With PBEsol, we obtain for the (100) surface plane of yttrium orthoniobate (space group P2_1) (thickness t = 5.1 Å) a ⟨d_NN⟩ of 1.968 Å, a slab thickness between the outermost nuclei of 4.349 Å and a smallest interatomic separation of 1.821 Å.
With SevenNet-0 (machine-learned potential), we obtain for the (100) surface plane of NbVAsP (space group Imm2) (thickness t = 10.0 Å) a surface formation energy of 1.62 J/m².
Calculations on the (100) surface of Pd2InSb (space group Pmn21) (3.9 Å film) with r2SCAN yield an electron work function of 4.41 eV.
With MACE-MPA-0 (machine-learned potential), we obtain for ordered CdGe0.5Si0.5O3 (space group P2_1/c) a volume of 10.1 A^3/atom.
Calculations on a neutral Ca vacancy in antiperovskite Ca3SnO (space group Pm-3m) (35-atom cell, from the pure elements) with PBE+D3(BJ) (remark: doubtful: it includes the strain energy of another functional's geometry) yield a ΔE_f of 2.53 eV.
Calculations on the (11-20) surface of In2Ga2AlP5 (space group R3m) (6.0 Å film) with r2SCAN (remark: doubtful: it includes the strain energy of another functional's geometry) yield a surface formation energy of 0.85 J/m².
With PBEsol, we obtain for the (11-20) surface plane of ordered Sc0.5Al0.5N (space group R-3m) (thickness t = 7.6 Å) a VBM depth below vacuum of 3.71 eV.
Calculations on tellurium-site bismuth (BiTe) in ordered GeS0.25Se0.5Te0.25 (space group Pm) (site fraction 1/4) with r2SCAN yield a computed maximum bandgap in the neighbourhood of the Fermi energy of 0.469 eV and a computed energy separation between the highest filled and lowest empty states of 0.000 eV.
With PET-OMAD-S (machine-learned potential), we obtain for TiTaSiGe (space group Pmm2) an E_f of -0.41 eV/atom.
Calculations on a neutral vacancy on the sulfur sublattice (VS) (site 3 of 3) in 6H-zinc(II) sulfide (36-atom supercell) with PBEsol yield a mean radial displacement of the defect's first coordination shell (positive outward) of -0.334 Å and a largest displacement of a host atom of 0.534 Å.
Calculations on the (10-10) surface plane of Mg5In (space group P-62m) (thickness t = 9.6 Å) with PBE (remark: doubtful) yield an electronic DOS in a window of about ±0.2 eV centered on the Fermi energy of 0.452 states/eV per atom.
With r2SCAN, we obtain for Ge substituting for Sn in A15 Zr3Sn (space group Pm-3n) (12.5% Ge) a cell parameter a of 5.616 Å, an average bond length at the dopant site (12 nearest neighbors) of 3.076 Å and a per-atom volume change ΔV/V_0 of -1.105 %.
Measurements on InAs (F-43m) find a surface energy of 0.43 J/m² (single crystal, (110) face, indentation). With r²SCAN+D4, we obtain for the (001) surface plane of indium monoarsenide (space group Pa-3) (thickness t = 11.1 Å) (remark: doubtful: it includes the strain energy of another functional's geometry) a surface formation energy of 0.56 J/m².
Calculations on S substituting for Cl in BaPCl (space group Cc) (under -3% of biaxial strain in the (001) plane (on the ordered crystal's own axes), 12.5% S) with HSE06@PBE yield a computed maximum bandgap in the neighbourhood of the Fermi energy of 0.769 eV, a computed energy separation between the highest filled and lowest empty states of 0.769 eV and a largest local magnetic moment (spin contribution) of 0.104 μB.
With PBE+SOC, we obtain for the (010) surface plane of GaAl2PAs2 (space group Imm2) (thickness t = 12.0 Å) a computed E_gap of 1.10 eV.
Measurements on bulk AlSb (F-43m) find a smallest direct gap of 2.32 eV. With LAK, we obtain for the (11-20) surface plane of wurtzite aluminium antimonide (space group P6_3mc) (thickness t = 6.5 Å) a computed minimum direct band gap of 1.254 eV.